Computed values

Compound; Space group; Case; Functional; Remark; Formation energy [eV per atom]; measured
W3NbTa2C5; #1; -; r²SCAN; -; -0.30; -
PtTiSTe3; #6; isolated sheet, 1 layer; PBE+D3(BJ); -; -0.49; -
BiSbTe3; #166; isolated sheet, 1 layer; PET-OMat-S+D3(BJ) (machine-learned potential); -; -0.09; -
Sn2Hf2S5Se2Te; #1; -; r²SCAN; doubtful: it includes the strain energy of another functional's geometry; -0.98; -
AuCuSn2; Pnnm; -; PBE; -; -0.11; -
WO2; P21/c; -; PBE; -; -1.59; formation enthalpy = -137 kcal/mol
ZrHf3S8; -; isolated sheet; rev-vdW-DF2; -; -1.71; -
Ge2Si3C3Sn2; #160; -; PBE+rVV10L; doubtful: it includes the strain energy of another functional's geometry; 0.50; -
Hf3CN2; #71; -; LDA; doubtful: it includes the strain energy of another functional's geometry; -2.04; -
NbInP2Br2; #6; -; PBE+D3(BJ); -; -0.39; -
Hg2MgS3; #156; -; WC; doubtful: it includes the strain energy of another functional's geometry; -0.61; -
delafossite CoPtO2; -; -; r²SCAN; -; -1.10; -
SnGeCSi9; #8; -; PBE; doubtful: it includes the strain energy of another functional's geometry; 0.23; -
AlInS3; #148; -; SevenNet-0 (machine-learned potential); -; -0.76; -
beta-brass (ZnCu); #221; -; LDA; doubtful: it includes the strain energy of another functional's geometry; -0.07; formation enthalpy = -23.45 kJ/mol (β′, 298 K)
Sn2Bi2Au3Pt; #156; -; PBE; -; -0.18; -
NbPO5; P4/nmm; -; PBEsol; doubtful: it includes the strain energy of another functional's geometry; -2.55; -
NiCoFe2; #123; -; PBEsol; -; 0.01; -
orthorhombic GeSe; -; isolated sheet, 1 layer; PET-OMAD-S (machine-learned potential); doubtful: it includes the strain energy of another functional's geometry; -0.17; -
AlSc4N5; #71; -; PET-OMAD-S (machine-learned potential); -; -1.89; -
SnSi2S2O4; #1; -; PBEsol; -; -1.78; -
GeBiSbTe4; R3m; -; SCAN; doubtful: it includes the strain energy of another functional's geometry; -0.07; -
TaYC2; #166; -; RPBE; doubtful: it includes the strain energy of another functional's geometry; -0.53; -
WGeSi; #107; -; LDA; doubtful: it includes the strain energy of another functional's geometry; -0.20; -
Zr4GeC3; #215; -; PBE; -; -0.12; -
Sn5MgO6; #8; isolated sheet, 1 layer; r²SCAN+rVV10; doubtful: it includes the strain energy of another functional's geometry; -1.49; -
ZnCu3; #166; -; MACE-MPA-0 (machine-learned potential); -; -0.02; ZnCu3 (phase not stated): formation enthalpy = -30.1 kJ/mol (298 K)
SnGeS2Se2; #12; -; PET-MAD-S 1.6+D3(BJ) (machine-learned potential); -; -0.35; -
alpha-Al2O3; R-3c; -; LDA; -; -3.49; formation enthalpy = -1675 kJ/mol (α, 298 K)
YOI; #129; -; PBE+D3(BJ); -; -2.96; -
PbLi2Sn; Fm-3m; -; PBE; -; -0.31; -
Al2Ga2Sb3As; #42; -; r²SCAN; doubtful: it includes the strain energy of another functional's geometry; -0.31; -